First-principles data

monoclinic Li2N3 in C2/m
functional: PBE+D3(BJ)
volume: 9 Å³/atom

monoclinic Ge3SiO8 in C2/m
functional: DFT (PBEsol)
lattice constant a: 8.715 Å
lattice constant b: 5.676 Å
lattice constant c: 4.374 Å
density: 5.740 g/cm³
mean distance to the nearest neighbour: 1.827 Å
β of the conventional cell: 90.20 °

Na4MgNi3F12 in Cmmm
functional: r2SCAN meta-GGA
largest spin moment on one atom: 1.770 μB

monoclinic GaScYN3 in Cm
functional: DFT (PBEsol)
hole mass (harmonic mean over directions): 0.389 m_e

triclinic CoPt2CrO4 in P-1
functional: DFT (PBEsol)
energy of formation: -1.1 eV/atom

rhombohedral AlBSb2 in R3m
functional: PET-OMAD-S (machine-learned potential)
energy of formation: 0.3 eV/atom

La2TiFeO6 in R-3, +2% biaxial strain in the (0001) plane, other dimensions held
functional: DFT (PBEsol)
mean distance to the nearest neighbour: 2.076 Å
shortest distance from Ti to its first shell of neighbours: 1.979 Å
longest distance from Ti to its first shell of neighbours: 1.979 Å

ilmenite SnCdO3, +0.8% [0001] uniaxial strain
functional: DFT (PBEsol)
remark: doubtful
hole mass (harmonic mean over directions): 2.399 m_e

anatase-type ZrO2 in I41/amd
functional: DFT-LDA
density: 4.902 g/cm³
mean distance to the nearest neighbour: 2.052 Å
lattice constant a: 3.973 Å
lattice constant c: 10.58 Å
mean distance from the Zr site to its 6 nearest neighbours: 2.078 Å
experiment: ZrO2 (phase not stated): density = 5.827 g/cm³

rhombohedral SnMgN2 in R3m, pressure: 5 GPa
functional: SCAN
volume: 14 Å³/atom

InLiO in P4/mmm, +3% biaxial strain in the (110) plane
functional: PET-OMAD-S (machine-learned potential)
energy relative to the unstrained cell: 9.939 meV/atom
mean in-plane stress, positive in tension: 3.790 GPa

orthorhombic NiMn3Si2O8 in Imma
functional: PBE+U
energy of formation: -2.4 eV/atom

monoclinic Nb2TaN3 in Cm, (001) biaxial strain, ε = -1.6%
functional: PET-OMAD-S (machine-learned potential)
energy relative to the unstrained cell: 11.16 meV/atom
mean in-plane stress, positive in tension: -10.71 GPa

trigonal GeSiO4 in P321
functional: revTPSS
mean electron mass: 0.57 m_e

rhombohedral Co3WSi4 in R3
functional: optB88-vdW
density of states within about 0.2 eV of the Fermi level: 0.734 states/eV per atom

monoclinic Sn3SiO8 in P2, +1% [100] uniaxial strain
functional: DFT (PBE)
mean electron mass: 0.20 m_e

CoPt3Si8 in Cmmm, +1.5% uniaxial strain along [001]
functional: DFT (PBE)
density of states within about 0.4 eV of the Fermi level: 0.203 states/eV per atom
uniaxial stress, positive in tension: 1.806 GPa

Ga8As5Sb3 in Cm
functional: DFT (PBE)
lattice constant a: 13.93 Å
lattice constant b: 4.203 Å
lattice constant c: 14.54 Å
density: 5.142 g/cm³
mean distance to the nearest neighbour: 2.531 Å
β of the conventional cell: 100.1 °

VMoS4, 2D sheet, in-plane uniaxial ε = -1.6%, ⊥ shortest lattice translation
functional: PW91
density of states within about 0.2 eV of the Fermi level: 0.527 states/eV per atom

orthorhombic MoWN2 in Pmm2
functional: DFT (PBE)
volume: 10 Å³/atom

orthorhombic AlCuRu2 in Pmn21, (001) biaxial strain, ε = +1.5%
functional: DFT (PBEsol)
density of states within about 0.2 eV of the Fermi level: 0.934 states/eV per atom
energy relative to the unstrained cell: 5.958 meV/atom
mean in-plane stress, positive in tension: 5.011 GPa

cubic Fe2CoO4 in Fd-3m
functional: LAK
remark: doubtful: the cell isn't fully relaxed
net moment: 1.9 μB/atom
experiment: saturation moment per atom = 0.529 μB (spinel)

1T-TiSe2
functional: optB88-vdW
lowest optical phonon at the zone centre (negative if imaginary): 125.5 cm⁻¹

orthorhombic ZnMgF4 in Cmmm, (001) biaxial strain, ε = -0.75%
functional: DFT-LDA
remark: doubtful
mean in-plane stress, positive in tension: -1.535 GPa